Formula; System; Method; Remark; Peak absorption cross section at the oxygen K edge (1st peak out of 3) [Mb]; Oxygen K-edge photoabsorption cross section at peak 2 of 3 [Mb]; O K-edge absorption cross section at the 3rd of 3 peaks [Mb]
amorphous InGaZnO4 (cooled at 3 K/ps); "O atom (of a hydroxyl; neighbours Zn at 1.97 Å (which has 4 O), In at 2.12 Å (6 O); H at 0.971 Å; 0.97 Å from the defect) at interstitial H (charge +1; as a hydroxyl; nearest metals Zn at 2.4 Å, In at 2.7 Å, Zn at 2.9 Å, Ga at 3.0 Å and Zn at 3.0 Å), 1 eV broadening, energy scale calibrated to ZnO's measured peak"; LAK with a full core hole on r2SCAN geometries; "not checked against measurements; a learned potential made the glass; includes a lasting rearrangement of the glass"; 1.06; 1.02; 0.45